DFT results

Si(110), with one H on each top Si atom, then modified (added H: 9.6 per nm²), recoil ejection of SiH3 from the surface, kick along the outward normal to the group SiH3 as a whole, which has 1 Si-Si bond to the surface and whose Si lies 2.44 Å below the highest atom, 1.25 nm² cell at 0 K, one trajectory after a recoil of 8.292 eV by r2SCAN molecular dynamics → normal translational energy of SiH3 at t = 118.01 fs 2.14 eV, normal translational energy of SiH3 at t = 131.8 fs 1.90 eV